First-principles data

## Pd5Al6 (Immm)
r2SCAN results
calculated density: 7.01 g/cc
energy above the convex hull of competing phases: 43 meV atom⁻¹
cohesive energy of the solid: 4.65 eV per atom
density of states at the Fermi level: 0.30 per eV per atom

## In₅As₃Se₃ (Pmm2, No. 25)
r2SCAN+rVV10 results
calculated density: 5.39 g/cc
energy above the convex hull of competing phases: 15 meV atom⁻¹
cohesive energy of the solid: 3.26 eV per atom

## CdBeGe₂P₄ (I4̄, No. 82)
r2SCAN+rVV10 results
calculated density: 4.11 g/cc
energy above the convex hull of competing phases: 42 meV atom⁻¹
cohesive energy of the solid: 3.65 eV per atom

## Sr₂CoB₂O₆ (C2/m, No. 12)
r2SCAN results
calculated density: 4.67 g/cc
cohesive energy of the solid: 6.11 eV per atom

## CdLiBO₃ (P1̄, No. 2)
r2SCAN results
calculated density: 4.50 g/cc
energy above the convex hull of competing phases: -18 meV atom⁻¹
cohesive energy of the solid: 5.04 eV per atom
lab value: density = 4.5 g/cm³ (α, triclinic)

## BaCu2Ge (R-3m)
r2SCAN results
calculated density: 6.35 g/cc
energy above the convex hull of competing phases: 79 meV atom⁻¹
cohesive energy of the solid: 3.71 eV per atom
density of states at the Fermi level: 0.39 per eV per atom

## FeCuNa₂O₄ (P2/m, No. 10)
HSE06 results
calculated density: 4.38 g/cc
energy above the convex hull of competing phases: 106 meV atom⁻¹

## zincblende ZnSe
r2SCAN results
calculated density: 5.27 g/cc
energy above the convex hull of competing phases: -527 meV atom⁻¹
cohesive energy of the solid: 2.85 eV per atom
lab value: density = 5.27 g/cm³ (Irtran 4), cohesive energy = 2.58 eV per atom (heats of formation)